At the transition-state theory on HSE06-D3(BJ)//r2SCAN+rVV10 level, the etch step (*Si)2GeF2 + HF(g) → (*Si)GeF3 + *SiH (HF breaking the Ge-Si back bond; once the site has reacted with 1 HF) on (100)-(2×1) Si0.5Ge0.5 with one H on each dimer atom (1.22 nm² cell, Ge site starting with 1.74 and 1.76 Å bonds to F and 2.39 and 2.39 Å bonds to Si) (remark: r2SCAN+rVV10 missed its lab check on barriers; one random arrangement of the alloy) shows a log10 of the rate per empty site in s⁻¹ for gas-phase reactant at 1 Torr crossing the barrier at 25 °C of -24.3, a log10 of the rate per empty site in s⁻¹ for gas-phase reactant at 1 Torr crossing the barrier at 250 °C of -12.6, a log10 of the rate per empty site in s⁻¹ for gas-phase reactant at 1 Torr crossing the barrier at 600 °C of -6.2, a log10 k (k in s⁻¹) at 25 °C, starting from the adsorbed state of -20.4, a log10 k (k in s⁻¹) at 250 °C, starting from the adsorbed state of -6.2 and a log10 k (k in s⁻¹) at 600 °C, starting from the adsorbed state of 1.3.
At the HSE06 level, interstitial Ir in beta-Si3N4 (space group P63/m) (net spin 0 μB at charge -1 and 1 μB at charge -2) (remark: one charge is never the lowest (negative U); from an extrapolated curve; such values missed their lab check) shows a Franck–Condon shift d_FC in charge state -2, from the geometry of charge state -1 of 1.64 eV and a S_HR in charge state -2, from the geometry of charge state -1 of 76.
According to ωB97M-V//PBE0-D3(BJ), the gas-phase reaction CH3C(O)CHCCH2 → CH3CO + CH2CCH (remark: not checked against measurements) has a ΔH_r(T = 298 K) of 321.2 kJ mol⁻¹.
At the PBE0-D3(BJ)//ωB97X-D3(BJ) level, the gas-phase dissociative electron attachment e⁻ + IrOCl2 → IrCl2 + O⁻ (remark: not checked against measurements) shows a thermodynamic threshold energy at 0 K of 2.86 eV.